Simulation summary

Rb6Au3IBr2 (C2/m, #12) was studied in r2SCAN+rVV10, where its size of the Br NMR quadrupolar coupling C_Q equals 5.38 MHz and its frequency of the uppermost Br NQR line equals 3.00 MHz. Within r²SCAN, NbBeSi (Pnma, #62) is found to have a size of the Be NMR quadrupolar coupling C_Q of 0.393 MHz, a frequency of the uppermost Be NQR line of 0.196 MHz, an EFG V_zz (Si) of 2.52 ×10²¹ V/m² and an EFG asymmetry (Si) of 0.17. Within r²SCAN, ScTi2In (Cmcm) is found to have a size of the Ti NMR quadrupolar coupling C_Q of 5.20 MHz, a frequency of the uppermost Ti NQR line of 1.08 MHz, an EFG V_zz (In) of -1.89 ×10²¹ V/m², an EFG asymmetry (In) of 0.72, a size of the In NMR quadrupolar coupling C_Q of 35.4 MHz and a frequency of the uppermost In NQR line of 5.64 MHz. C19H11Cl2CuN3OS2 (P-1, #2) was studied in r2SCAN+rVV10, where its size of the O NMR quadrupolar coupling C_Q equals 8.96 MHz and its frequency of the uppermost O NQR line equals 2.62 MHz. Within r²SCAN, CoNi4Ru (C2/m, #12) is found to have a size of the Ru NMR quadrupolar coupling C_Q of 5.55 MHz and a frequency of the uppermost Ru NQR line of 1.48 MHz. Sc4MgZnGa2 (R-3m, #166) was studied in r²SCAN, where its size of the Zn NMR quadrupolar coupling C_Q equals 3.38 MHz, its frequency of the uppermost Zn NQR line equals 1.01 MHz, its EFG V_zz (Ga) equals 0.57 ×10²¹ V/m², its EFG asymmetry (Ga) equals 0.00, its size of the Ga NMR quadrupolar coupling C_Q equals 2.37 MHz and its frequency of the uppermost Ga NQR line equals 1.18 MHz. Within r²SCAN, TiNiGe (Pnma, #62) is found to have a size of the Ni NMR quadrupolar coupling C_Q of 6.13 MHz, a frequency of the uppermost Ni NQR line of 3.14 MHz, an EFG V_zz (Ge) of 3.49 ×10²¹ V/m², an EFG asymmetry (Ge) of 0.53, a size of the Ge NMR quadrupolar coupling C_Q of 16.6 MHz and a frequency of the uppermost Ge NQR line of 2.70 MHz. Cs3GdV2O8 (P-3m1, #164) was studied in r²SCAN, where its size of the V NMR quadrupolar coupling C_Q equals 0.735 MHz and its frequency of the uppermost V NQR line equals 0.158 MHz. BaIrZn2 (Cmcm, #63) was studied in r²SCAN, where its size of the Zn NMR quadrupolar coupling C_Q equals 24.3 MHz and its frequency of the uppermost Zn NQR line equals 7.29 MHz. CuZrNS (R-3m, #166) was studied in r²SCAN, where its size of the Zr NMR quadrupolar coupling C_Q equals 15.7 MHz, its frequency of the uppermost Zr NQR line equals 4.72 MHz, its EFG V_zz (N) equals -0.85 ×10²¹ V/m², its EFG asymmetry (N) equals 0.00, its size of the N NMR quadrupolar coupling C_Q equals 0.418 MHz and its frequency of the uppermost N NQR line equals 0.313 MHz. K2CaZrSe4 (P2/m) was studied in r2SCAN+rVV10, where its size of the Zr NMR quadrupolar coupling C_Q equals 27.6 MHz and its frequency of the uppermost Zr NQR line equals 8.23 MHz. Within r²SCAN, YNpO4(OH)2 (P-1, #2) is found to have a size of the H NMR quadrupolar coupling C_Q of 0.279 MHz and a frequency of the uppermost H NQR line of 0.213 MHz. K2Co(SO4)2·6H2O Tutton's salt was studied in r2SCAN+U, where its size of the Co NMR quadrupolar coupling C_Q equals 107 MHz, its frequency of the uppermost Co NQR line equals 22.4 MHz, its EFG V_zz (S) equals -0.77 ×10²¹ V/m², its EFG asymmetry (S) equals 0.50, its size of the S NMR quadrupolar coupling C_Q equals 1.30 MHz and its frequency of the uppermost S NQR line equals 0.674 MHz. Within r²SCAN, Sr2CaLaO4 (P2/m, #10) is found to have a size of the La NMR quadrupolar coupling C_Q of 32.5 MHz and a frequency of the uppermost La NQR line of 6.68 MHz. CaPt2Ge2 (C2/m) was studied in r²SCAN, where its size of the Ge NMR quadrupolar coupling C_Q equals 42.7 MHz and its frequency of the uppermost Ge NQR line equals 7.10 MHz. K2Pt(CN)4Cl2 (P2_1/c, #14) was studied in r²SCAN, where its size of the Cl NMR quadrupolar coupling C_Q equals 63.4 MHz and its frequency of the uppermost Cl NQR line equals 31.7 MHz. Within r2SCAN+rVV10, C14H15NOS (Pc, #7) is found to have a size of the N NMR quadrupolar coupling C_Q of 3.74 MHz, a frequency of the uppermost N NQR line of 3.09 MHz, an EFG V_zz (S) of -27.1 ×10²¹ V/m², an EFG asymmetry (S) of 0.58, a size of the S NMR quadrupolar coupling C_Q of 45.4 MHz and a frequency of the uppermost S NQR line of 24.0 MHz. Within r²SCAN, Sr2PdCu (P21/m) is found to have a size of the Cu NMR quadrupolar coupling C_Q of 22.2 MHz and a frequency of the uppermost Cu NQR line of 12.1 MHz. Li2Sr2Nb4O13 (I4/mmm, #139) was studied in r²SCAN, where its size of the Sr NMR quadrupolar coupling C_Q equals 1.04 MHz and its frequency of the uppermost Sr NQR line equals 0.174 MHz. TiVN (P21/c) was studied in r²SCAN, where its size of the V NMR quadrupolar coupling C_Q equals 3.42 MHz, its frequency of the uppermost V NQR line equals 0.719 MHz, its EFG V_zz (N) equals -0.42 ×10²¹ V/m², its EFG asymmetry (N) equals 0.76, its size of the N NMR quadrupolar coupling C_Q equals 0.209 MHz and its frequency of the uppermost N NQR line equals 0.196 MHz. Na2Sc2ThTe6 (C2/m, #12) was studied in r2SCAN+rVV10, where its size of the Sc NMR quadrupolar coupling C_Q equals 2.08 MHz, its frequency of the uppermost Sc NQR line equals 0.426 MHz, its EFG V_zz (Th) equals 3.57 ×10²¹ V/m², its EFG asymmetry (Th) equals 0.71, its size of the Th NMR quadrupolar coupling C_Q equals 268 MHz and its frequency of the uppermost Th NQR line equals 74.5 MHz. RbK2AlSb2 (Ibam, #72) was studied in r2SCAN+rVV10, where its size of the K NMR quadrupolar coupling C_Q equals 3.55 MHz, its frequency of the uppermost K NQR line equals 1.86 MHz, its EFG V_zz (Al) equals 0.173 ×10²¹ V/m², its EFG asymmetry (Al) equals 0.95, its size of the Al NMR quadrupolar coupling C_Q equals 0.615 MHz and its frequency of the uppermost Al NQR line equals 0.164 MHz. BaMg2Se3 (Immm, #71) was studied in r2SCAN+rVV10, where its size of the Mg NMR quadrupolar coupling C_Q equals 2.50 MHz and its frequency of the uppermost Mg NQR line equals 0.750 MHz. Within r²SCAN, Ti3BO (Cmcm, #63) is found to have a size of the O NMR quadrupolar coupling C_Q of 1.06 MHz and a frequency of the uppermost O NQR line of 0.281 MHz.